DFT results

At the ωB97X-D3(BJ) level, gaseous SnH2(NH2)⁺ (singlet, cation of: amidodihydridotin) shows a Hirshfeld charge q(Sn) of 0.91 e, a Hirshfeld partial charge of each terminal H ligand at the Sn center of 0.02 e and a Hirshfeld fragment charge of the amide (NH2) ligand of 0.05 e.
According to HSE06 (partly with r²SCAN force constants) + T-matrix and Boltzmann transport, the Na_{Ga} defect in monoclinic Ga2O3 (octahedrally coordinated Ga site, q = -2, defect density 1e20 cm⁻³, without phonon-carrier scattering, orientation-averaged) (remark: the same calculation in r2SCAN missed its lab check on dopants that give free carriers; the defect's scattering is probably a little low) has a lattice thermal conductivity κ_L at 300 K including only the force-constant perturbation of the defect of 14.2 W/m·K.
According to r²SCAN-D4//ωB97X-D3(BJ), the gas-phase ion-pair formation e⁻ + InCl3(NHMe2) → InCl3⁻ + HNMe2⁺ + e⁻ (remark: not checked against measurements) has a minimum energy thermochemically required for the reaction at 0 K of 6.91 eV.
At the HSE06 on r²SCAN geometries level, an O atom (bonded to 1 In and 3 Zn; to 1 In and 2 Zn without the defect; 3.77 Å from the defect) at interstitial H (charge -1; as a hydroxyl; nearest metals Zn at 2.4 Å, Zn at 2.4 Å, In at 2.5 Å, In at 2.6 Å and Zn at 3.4 Å) in a-InZnO (In:Zn = 1:3) (remark: such values missed their lab check; a learned potential made the glass; it may ionize in a larger cell; metals trap two of the electrons, and in HSE06 such forms are almost never as stable as charge +1) shows a NQCC C_Q for ¹⁷O of -2.25 MHz.
At the r²SCAN+rVV10 level, the etch step SF6(g) → 2 F (each on 1 Ti) + SF4 (on 1 Ti), where the SF4 is held only through its F, with no bond from its S to the surface (SF6 breaking its S-F bond) on clean TiN(100) (lateral cell area of 1.16 nm²) (remark: not checked against measurements; no saddle was found) shows an activation energy from the initial state of 0.00 eV.
At the r²SCAN level, an O atom (bonded to 3 In and 1 Zn; 3.31 Å from the defect) at an O vacancy (charge 0; the missing O was bonded to 3 In and 1 Ga; nearest metals In at 1.7 Å, Ga at 1.7 Å, In at 2.6 Å, In at 2.8 Å and In at 3.5 Å) in a-In–Ga–Zn–O with cation ratio In:Ga:Zn = 3:1:1 (remark: not checked against measurements; a learned potential made the glass; with the core hole its sign may differ) shows an initial-state ΔBE(O 1s) vs. the O mean in the defect-free film of -0.24 eV and an initial-state O 1s core-level binding energy shift relative to the same atom in the defect-free structure of -0.21 eV.
At the B2GP-PLYP-D3(BJ)//ωB97X-D3(BJ) level, the gas-phase dissociative electron attachment e⁻ + Hf(OMe)4(NCMe) → Hf(OMe)3(NCMe)⁻ + OCH3 (NCMe: acetonitrile) (remark: not checked against measurements) shows a minimum energy thermochemically required for the reaction at 0 K of 3.88 eV.
According to PBEsol + transition-state theory with r²SCAN vibrations, the Si adatom on Si-terminated CrB-type ZrSi(010) (ideal cut, lowest-energy termination) (remark: the same calculation in r2SCAN missed its lab check on pure metals' adatoms) has a decimal logarithm of the defect diffusivity in cm²/s for surface migration across [001] at 300 °C of -10.2, a log10 of the surface mass-transport diffusivity δD (cm³/s) at 100 °C across [001], stoichiometric crystal of -30.4, a log10 of the surface mass-transport diffusivity δD (cm³/s) at 300 °C across [001], stoichiometric crystal of -23.1 and a log10 of the surface mass-transport diffusivity δD (cm³/s) at 400 °C across [001], stoichiometric crystal of -21.1.